{"compound": "Y₆Sb₃AsSe₂", "space_group": "C2/m", "method": "r²SCAN+rVV10", "colour CIELAB (L*)": 64, "colour CIELAB (a*)": 0.00, "colour CIELAB (b*)": -3, "colour CIELAB (C*)": 3}
{"compound": "AlZn₆Cu₂", "space_group": "C2/m", "method": "r²SCAN", "colour CIELAB (L*)": 86, "colour CIELAB (a*)": 3, "colour CIELAB (b*)": -2, "colour CIELAB (C*)": 3}
{"compound": "ZnAg₅", "space_group": "R3̄c", "method": "r²SCAN", "colour CIELAB (L*)": 96, "colour CIELAB (a*)": -2, "colour CIELAB (b*)": 5, "colour CIELAB (C*)": 6}
{"compound": "TaW2Mo", "space_group": "Immm", "method": "r²SCAN", "colour CIELAB (L*)": 79, "colour CIELAB (a*)": 1, "colour CIELAB (b*)": 2, "colour CIELAB (C*)": 3}
{"compound": "IrRuSrB₂", "space_group": "I4̄m2", "method": "r²SCAN", "colour CIELAB (L*)": 66, "colour CIELAB (a*)": -3, "colour CIELAB (b*)": 5, "colour CIELAB (C*)": 6}
{"compound": "GaAu₅Ag₆", "space_group": "Immm", "method": "r²SCAN", "colour CIELAB (L*)": 92, "colour CIELAB (a*)": -2, "colour CIELAB (b*)": 12, "colour CIELAB (C*)": 12}
{"compound": "W₂SrSi₂C", "space_group": "P4/mmm", "method": "r²SCAN", "colour CIELAB (L*)": 77, "colour CIELAB (a*)": -2, "colour CIELAB (b*)": 5, "colour CIELAB (C*)": 5}
{"compound": "InTiPd₂", "space_group": "P4/mmm", "method": "r²SCAN", "colour CIELAB (L*)": 77, "colour CIELAB (a*)": 0.00, "colour CIELAB (b*)": 1, "colour CIELAB (C*)": 1}
{"compound": "Ba2Ag3Sn", "space_group": "Fmmm", "method": "r²SCAN", "colour CIELAB (L*)": 82, "colour CIELAB (a*)": -3, "colour CIELAB (b*)": 15, "colour CIELAB (C*)": 15}
{"compound": "GaZnHf", "space_group": "P6̄m2", "method": "r²SCAN", "colour CIELAB (L*)": 75, "colour CIELAB (a*)": -1, "colour CIELAB (b*)": 4, "colour CIELAB (C*)": 4}
{"compound": "La₈GeBi₃Te₄", "space_group": "R3̄m", "method": "r²SCAN+rVV10", "colour CIELAB (L*)": 64, "colour CIELAB (a*)": -1, "colour CIELAB (b*)": -2, "colour CIELAB (C*)": 2}
{"compound": "BiMg₃", "space_group": "I4/mmm", "method": "r²SCAN", "colour CIELAB (L*)": 88, "colour CIELAB (a*)": -4, "colour CIELAB (b*)": 4, "colour CIELAB (C*)": 6}